Calculated properties

Mg4PdAu5 (space group P4/mmm) was studied in r²SCAN, where its mean Bader charge (Mg) equals 1.62 e, its mean Bader charge (Pd) equals -0.12 e and its mean Bader charge (Au) equals -1.28 e.